{"formula": "B₃NPAs (010) surface", "sg": "No. 8", "case": "film 5.9 angstroms in thickness", "xc": "DFT-PBEsol", "electron affinity χ [eV]": 4.33}